According to TASK, interstitial O near the interface of Al2O3 on cation-terminated In0.5Ga0.5As(001) (0.7 Å into the In0.5Ga0.5As from interface 2, the lower cation-terminated (001) face of In0.5Ga0.5As against Al2O3, bonded to 1 Al + 1 Ga + 1 In at charge 0, bonded to 1 Al + 1 Ga at charge -2) (remark: one site in one model; shallow levels aren't counted; the defect moves or rebonds away from this site) has a most stable defect charge state with the Fermi energy at the valence-band maximum of In0.5Ga0.5As of 0.00 e and a stable charge state at the CBM of In0.5Ga0.5As of -2 e.